DFT results

Task: estimate the DFT-r2SCAN result for Bi3BrO4 (Pnna).
Answer: formation energy -1.29 eV per atom

Q: What does r²SCAN+rVV10 give for FrGeIr (P4/nmm)?
A: The formation energy is -0.29 eV per atom.

Task: estimate the DFT-r2SCAN result for Cs3O8Se2Tl (P-3m1).
Answer: formation energy -1.39 eV per atom

Task: estimate the DFT-r2SCAN result for Ge3Ir2Ni (R-3c).
Answer: formation energy -0.29 eV per atom

Q: What does DFT-r2SCAN give for Na2ZnPH (P21/m)?
A: The formation energy is -0.43 eV per atom.

Task: estimate the DFT-r2SCAN result for HfTaTi2 (P4/mmm).
Answer: formation energy 0.05 eV per atom

Q: What does r²SCAN+rVV10 give for AuCa2P (R3m)?
A: The formation energy is -0.97 eV per atom.

Task: estimate the r²SCAN+rVV10 result for Cs4SrSn3Br12 (Im-3m).
Answer: formation energy -1.56 eV per atom